DFT results

Formula, Space group, Case, Theory, Remark, Result
Nb2WMo6, "C2/m, no. 12", -, SevenNet-l3i5 (machine-learned potential), -, lowest optical phonon at the zone centre (negative if imaginary) 103.7 cm⁻¹
Mo2Ir3Co3, "Pm, no. 6", -, PET-OMat-S (machine-learned potential), without LO-TO splitting, top optical phonon 239 cm-1
KGaOS, "Pmm2, no. 25", on the lattice of KGaOSe, r2SCAN, -, mean distance to the nearest neighbour 2.227 Å; mean distance from the S site to its 2 nearest neighbours 2.334 Å
Cu2HfTe3, "C2/m, no. 12", -3.6% uniaxial strain along [100], HSE06, -, calculated band gap 0.77 eV